We ran DFT (r2SCAN) on an O vacancy with added H near the interface of amorphous ZrO2 on amorphous Al2O3 (5.2 Å into the amorphous Al2O3 from interface 1) (remark: one site in one model; a metastable level in HSE06; the glass itself may hold the carrier; includes a wider rearrangement of the stack; the same calculation in HSE06 missed its lab check) and found that its transition level above valence band of amorphous ZrO2 (+1/0) is 3.87 eV.